DFT-PBEsol gives a sheet of BiCaS2F an electron affinity (EA) of 4.18 eV. DFT-PBEsol predicts that a (11-20) slab of Ga2NP in P3m1, no. 156 (thickness t = 7.0 Å) has an electron affinity (EA) of 4.24 eV. DFT-PBE predicts that a (11-20) slab of AlZnScO4 in R3m, no. 160 (thickness t = 6.4 Å) has an electron affinity (EA) of 2.63 eV. RPBE gives a (11-20) slab of TiAu2MgGe2 in R3m, no. 160 (thickness t = 6.4 Å) an electron affinity (EA) of 4.22 eV. SCAN predicts that a sheet of ordered GeS0.5Se0.5 in Pmc21, no. 26 (N = 3 layers) (remark: doubtful) has an electron affinity (EA) of 3.52 eV. PBE+D3 gives a sheet of Sb2SSeTe in R3m, no. 160 (1-layer-thick film) (remark: doubtful) an electron affinity (EA) of 5.03 eV. HSE06@PBE gives a (001) slab of BaCO3 (barium carbonate) in Pnma, no. 62 (thickness t = 17.7 Å) an electron affinity (EA) of 0.55 eV. Measurements on SnO2 (P42/mnm) find an electron affinity of 4.9 eV. PBE0@PBE gives the (001) surface of rutile SnO2 in P42/mnm (6.4 Å film) an electron affinity (EA) of 5.52 eV. HSE06@PBE predicts that a (10-10) slab of ordered Mg0.5Zn0.5O in R-3m, no. 166 (thickness t = 5.2 Å) has an electron affinity (EA) of 3.14 eV. PBE0@PBE gives a (11-20) slab of NaTaO3 (sodium metatantalate) in R3c, no. 161 (thickness t = 5.5 Å) an electron affinity (EA) of 0.97 eV. DFT-PBE gives a (110) slab of HfGeTe4 in Cmc21, no. 36 (thickness t = 7.7 Å) an electron affinity (EA) of 4.29 eV. PW91 predicts that a (11-20) slab of HgCd2S2Te in P3m1, no. 156 (thickness t = 6.4 Å) has an electron affinity (EA) of 4.15 eV. DFT (LDA) gives a sheet of ordered Hf0.5Zr0.5S2 in C2/m, no. 12 (N = 2 layers) an electron affinity (EA) of 5.56 eV. DFT-PBEsol gives a (110) slab of zinc-blende aluminum monophosphide (thickness t = 7.7 Å) an electron affinity (EA) of 4.46 eV. SCAN predicts that the (11-20) surface of InAlAsSb in R3m (8.8 Å film) has an electron affinity (EA) of 4.01 eV. DFT-PBE predicts that a (11-20) slab of HgCd2S2Se in P3m1, no. 156 (thickness t = 6.4 Å) has an electron affinity (EA) of 4.40 eV.